rhombohedral LiNbO3 in R3c
functional: DFT (LDA)
bulk modulus: 127 GPa
observed: bulk modulus = 112 GPa